DFT results

Task: estimate the DFT-HSE06 result for the (1 0 0) facet of HgCdTe2 (Pmn21, no. 31) (top layer HgCdTe2, then HgCdTe2, from the bulk band edges).
Answer: valence band maximum below the vacuum level 5.39 eV

Task: estimate the DFT-r2SCAN result for the (1 0 1) facet of tetragonal calcium titanium oxide (I4/mcm, no. 140) (top layer half a plane of CaO, then O, from the bulk band edges).
Answer: valence band maximum below the vacuum level 6.83 eV

Task: estimate the DFT-HSE06 result for the (1 0 1) facet of Bi2In4S9 (P21/m, no. 11) (top layer Bi, then S, from the bulk band edges).
Answer: valence band maximum below the vacuum level 5.66 eV

Q: What does DFT-HSE06 give for the (01-12) facet of calcite-type scandium borate (top layer half a plane of BO, then O, from the bulk band edges)?
A: The valence band maximum below the vacuum level is 9.24 eV.

Task: estimate the DFT-HSE06 result for the (1 0 1) facet of K2NaAlP2 (Ibam, no. 72) (top layer P, then K2NaAl, from the bulk band edges).
Answer: valence band maximum below the vacuum level 3.71 eV

Q: What does DFT-HSE06 give for the (10-10) facet of hexagonal perovskite rubidium nickel chloride (top layer Rb, then Cl, from the bulk band edges)?
A: The valence band maximum below the vacuum level is 6.84 eV.

Task: estimate the r²SCAN+rVV10 result for the (0 0 1) facet of Ag(NH3)Br (P21/m, no. 11) (top layer H, then 2 H, from the bulk band edges).
Answer: valence band maximum below the vacuum level 5.04 eV

Q: What does DFT-HSE06 give for the (0 0 1) facet of AgIn3P2Te2 (P-4m2, no. 115) (top layer half a plane of Ag, then Te, from the bulk band edges)?
A: The valence band maximum below the vacuum level is 5.00 eV.

Task: estimate the DFT-HSE06 result for the (4 0 -1) facet of C4H5LiO2 (C2/c, no. 15) (top layer H (out of H2C), then HC (out of H2C) and LiH2C2O, from the bulk band edges).
Answer: valence band maximum below the vacuum level 6.89 eV

Q: What does DFT-HSE06 give for the (0 0 1) facet of Ge7Si25 (P1, no. 1) (top layer Ge3Si, then GeSi3, from the bulk band edges)?
A: The valence band maximum below the vacuum level is 5.10 eV.

Task: estimate the r²SCAN+rVV10 result for the (0 0 1) facet of Cu2InAlTe4 (I-4, no. 82) (top layer half a plane of CuIn, then 2 Te, from the bulk band edges).
Answer: valence band maximum below the vacuum level 4.57 eV

Q: What does DFT-HSE06 give for the (100) surface of ZnGaAlO4 (Imma) (ending in half a plane of O over half a plane of Al, half a plane of O and ZnGaO2, from the bulk band edges)?
A: The valence band maximum below the vacuum level is 8.50 eV.